DFT results

Within r²SCAN+rVV10, a Zr atom (in C9H24N3Zr; bonded to 3 N, H and C, and to 2 O of the surface) of reacted Zr(NEtMe)4 (split into C9H24N3Zr (on Mo and O) and C3H8N (on Mo)) on Mo(110), with half a layer of O in threefold hollows (2×1) (coverage 0.55 per nm²) (remark: other products may be lower) is found to have a minimum Zr–N bond length of 2.07 angstrom, a longest Zr-N bond distance of 2.38 angstrom, a bond distance R(Zr–H) of 2.19 angstrom, a bond distance R(Zr–C) of 2.55 angstrom, a shortest adsorbate–surface Zr–O distance of 2.20 angstrom and a maximum Zr–O bond distance to the substrate of 2.33 angstrom.